[r²SCAN] hexagonal V2RuC (space group P63/mmc, #194): net magnetic moment = 0.0 μB/atom
[r²SCAN] tetragonal ScIr2B2 (space group I4/mmm, #139): net magnetic moment = 0.0 μB/atom
[r²SCAN] monoclinic Bi5S7 (space group C2/m, #12): net magnetic moment = 0.0 μB/atom
[HSE06] pseudobrookite-type Sc2TiO5: net magnetic moment = 0.0 μB/atom
[r²SCANh] rhombohedral ScPaS4 (space group R-3m, #166): net magnetic moment = 0.0 μB/atom
[r²SCAN] Na6MgBr8 (space group Fm-3m): net magnetic moment = 0.0 μB/atom
[r²SCAN] trigonal Al2CS (space group P-3m1, #164): net magnetic moment = 0.0 μB/atom
[r²SCAN+rVV10] orthorhombic Pr4O4(PO4)Cl (space group Pmn21, #31) (remark: 4f moments left out): net magnetic moment = 0.0 μB/atom
[r²SCAN] cubic BaSrZnWO6 (space group F-43m, #216): net magnetic moment = 0.0 μB/atom
[r²SCAN+rVV10] orthorhombic Gd4O4Se3 (space group Amm2, #38): net magnetic moment = 0.0 μB/atom
[r²SCAN+rVV10] beta-GaS: net magnetic moment = 0.0 μB/atom
[r²SCAN+rVV10] SrP3 (space group C2/m): net magnetic moment = 0.0 μB/atom
[r²SCAN] orthorhombic MgTi3O (space group Cmcm, #63) (remark: the magnetic order is undecided): net magnetic moment = 0.0 μB/atom
[r²SCAN+rVV10] monoclinic ZrSeS (space group P21/m, #11): net magnetic moment = 0.0 μB/atom
[r²SCAN] monoclinic ScTi4N5 (space group C2/m, #12): net magnetic moment = 0.0 μB/atom
[r²SCAN] TlSc4S3 (space group P63/mmc): net magnetic moment = 0.0 μB/atom